DFT results

Compound; Functional; Terrace diffusion barrier [eV]; Energy barrier for descending a step [eV]; log₁₀ of the nucleation density in islands/cm²; Uncovered seed fraction at 1 ML [%]; Atoms exchanged into the seed [%]
copper deposited at 0.001 monolayers per second on the (100) surface of palladium held at 284 K and −2% strain; VASP (PBE); 0.631; 0.490; 12.85; 1.21; 0.0
gold deposited on the (100) surface of palladium at 350 K and 0.1 monolayers per second; VASP (PBE); 0.601; 0.497; 12.55; 2.57; 0.0